DFT results

- fcc YH2: B3LYP formation energy per atom -0.79 eV atom⁻¹ [experiment: formation enthalpy = -221.8 kJ/mol (cubic, 298 K)]